Compound; Space group; Theory; Remark; Magnetic moment [μ_B/atom]
RbLiBr2; Cmcm; r2SCAN; -; 0.00
KBrF4; I4/mcm; r2SCAN; -; 0.00
Sr3Tm2S6; R-3c; HSE06; 4f moments left out; 0.00
LaCr2Si2; I4/mmm; PBE; -; 0.00
KCoFeF7; Imma; r²SCAN+U; -; 0.10
Nd5Fe2O12; C2; r²SCAN+U; "4f moments left out; the magnetic order is undecided"; 0.37
KCr2O4; P21/m; r2SCAN; -; 0.71
NdTcB2O8; P1; r²SCAN+rVV10; 4f moments left out; 0.00
CaAuP; P63/mmc; PBEsol; -; 0.00
FeICl2; C2; PBE; -; 0.00
Rb3K5Be8O12; P1; r²SCAN+rVV10; -; 0.00
NSO3F3; P1; r²SCAN+D4; -; 0.00